Calculated properties

Calculations on aluminum incorporated on the silicon sublattice (next to 3 C) in Si$_3$C (R3m, No. 160) (1 in 21) with SCAN yield a density of states within about 0.4 eV of the Fermi level of 0.131 states/eV per atom.

Calculations on Pb substituting for Bi (4-fold site) in Pt2Bi3 (P63/mmc) (4.17% Pb) with r²SCAN yield a density of states within about 0.4 eV of the Fermi level of 0.479 states/eV per atom.

With r²SCAN, we obtain for oxygen incorporated on the nitrogen sublattice (site 3 of 3) in Ta$_2$Nb$_3$N$_5$ (P-6m2, No. 187) (6.67% O) a density of states within about 0.4 eV of the Fermi level of 0.084 states/eV per atom.

Calculations on a neutral missing tantalum atom in TaNbRu$_6$ (C2/m, No. 12) (32-atom cell) with r²SCAN yield a density of states within about 0.4 eV of the Fermi level of 1.079 states/eV per atom.

With PBE, we obtain for Ta$_2$Nb$_{13}$C$_6$N$_9$ (Cm, No. 8) (close pair) a density of states within about 0.4 eV of the Fermi level of 0.451 states/eV per atom and an interaction energy of the pair (negative for attraction) of -0.004 eV.

Calculations on a neutral missing hafnium atom (site 1 of 2) in a sheet of Hf$_2$Te$_3$S$_3$ (32-atom cell) with r²SCAN yield a density of states within about 0.4 eV of the Fermi level of 0.122 states/eV per atom.

Calculations on TaW$_3$Si$_8$ (P4/mmm, No. 123) with LDA (VWN) yield a density of states within about 0.4 eV of the Fermi level of 0.226 states/eV per atom.

With PBEsol, we obtain for Pd substituting for Pt (11-fold site) in Pt2Si (P31m) (1 in 18) a density of states within about 0.4 eV of the Fermi level of 0.193 states/eV per atom.

Calculations on a neutral B interstitial in TiMoN2 (P-3m1) (36-atom cell) with PBEsol yield a density of states within about 0.4 eV of the Fermi level of 0.301 states/eV per atom.

With r²SCAN, we obtain for pyrite-type palladium diselenide (remark: doubtful: the average over energy may be far from the value at the Fermi level itself, and can even change the other way) a density of states within about 0.4 eV of the Fermi level of 0.537 states/eV per atom.

With r²SCAN+SOC, we obtain for Na4MgInPb2 (P-6m2) a density of states within about 0.4 eV of the Fermi level of 0.324 states/eV per atom.

Calculations on CrTiZrN$_3$ (P3m1, No. 156) with AM05 yield a density of states within about 0.4 eV of the Fermi level of 0.414 states/eV per atom, a spin polarisation near the Fermi level of 5.18 % and a largest spin moment on one atom of 2.113 μB.